Simulation summary

Task: estimate the ωB97X-D3(BJ) result for the reactant complex of the gas-phase ligand exchange Sc(acac)3 + BH3 → ScH(acac)2 + BH2OC(CH3)(CHC(CH3)(O)) (singlet; acac: acetylacetonate).
Answer: d(Sc–O) for the bond broken by the reaction 2.13 Å, Sc–O Mayer BO (bond cleaved in the reaction) 0.79, d(B–H) for the bond broken by the reaction 1.21 Å, B–H Mayer BO (bond cleaved in the reaction) 0.97, Sc–H separation for the bond created by the reaction 3.67 Å and Mayer bond order of the Sc–H bond formed in the reaction 0.00